Simulation summary

Crystal	Theory	Remark	Result
bulk diffusion of Pd in Cu	DFT-PBEsol	the same calculation in r2SCAN missed its lab check	Q = E_f + Em (E_f = 0 if no defect must form) 2.21 eV
Cl diffusion along the Σ11 (113)[1-10] symmetric tilt grain boundary in bcc Mo	DFT-PBEsol	the same calculation in r2SCAN missed its lab check	activation energy Q for diffusion parallel to [1-10], incl. any defect formation 0.95 eV; activation energy Q for diffusion parallel to [33-2], incl. any defect formation 3.52 eV; activation energy in the easiest direction minus the bulk value -2.22 eV; minimum Qgb plus segregation energy, relative to lattice diffusion -4.49 eV
B diffusion in bulk hcp Ru	DFT-PBEsol	the same calculation in r2SCAN missed its lab check	Q = E_f + Em (E_f = 0 if no defect must form) 1.81 eV